DFT (PBEsol) gives Ta3B4 [Immm] (remark: not checked against measurements) a squared Drude plasma frequency (ħω_p)² along a of 43.5 eV², a square of the intraband plasma energy along the b axis of 35.5 eV² and a cc component of the squared intraband plasma frequency, (ħω_p,cc)² of 31.9 eV².